Q: What does one-shot HSE06 on r²SCAN+rVV10 orbitals and geometries give for a free-standing (001) film of 12 cation layers cut from polar orthorhombic (Pca21) Hf0.5Zr0.5O2 (polar axis c, Hf and Zr in alternate planes, with 2 H2O taken up on each face and 1 × (H⁺ taken off on the positive face and H⁺ added on the negative face) per 26 Å² cell) (remark: not checked against measurements)?
A: The γ_surf (mean of both faces, relative to the crystal and free H2O at 0 K) is -0.1 J m-2, the E − E_ref (ref.: bulk monoclinic P21/c with isolated H2O at 0 K) is 54.6 meV per cation and the bulk energy of the parent phase with respect to monoclinic P21/c bulk is 66.7 meV per cation.

Q: What does LDA on r²SCAN+rVV10 geometries give for a vacuum-separated ZrO2 (001) slab containing 6 cation layers and constructed from the monoclinic structure (space group P21/c) (with 2 × (O replaced by NH) on each face per 27 Å² cell) (remark: not checked against measurements)?
A: The γ_surf (mean of both faces, relative to the crystal and free NH3 and H2O at 0 K) is 2.9 J m-2, the energy above the monoclinic bulk (space group P21/c), with NH3 and H2O referenced to the free molecules at 0 K is 818.3 meV per cation and the E(products) − E(reactants) per O replaced by NH when the bare slab reacts with NH3 and liberates H2O is 0.914 eV.

Task: estimate the r²SCAN on r²SCAN+rVV10 geometries result for a free-standing (001) film of 6 cation layers cut from monoclinic (P21/c) HfO2 (at +3% biaxial strain, bare) (remark: not checked against measurements).
Answer: γ_surf (mean of both faces, relative to the equally strained crystal) 1.8 J m-2, energy difference ΔE relative to the undeformed monoclinic (P21/c) bulk crystal 588.4 meV per cation, energy of the corresponding bulk at the same strain with respect to unstrained monoclinic (P21/c) bulk 73.0 meV per cation and absolute difference in E_vac between the top and bottom surfaces 0.00 eV

Q: What does PBEsol on r²SCAN+rVV10 geometries give for a free-standing (110)-cut membrane of rutile-structured TiO2 (P42/mnm) comprising 4 cationic layers (at -2% biaxial strain, bare) (remark: not checked against measurements)?
A: The γ_surf (mean of both faces, relative to the equally strained crystal) is 0.4 J m-2 and the absolute difference in E_vac between the top and bottom surfaces is 0.00 eV.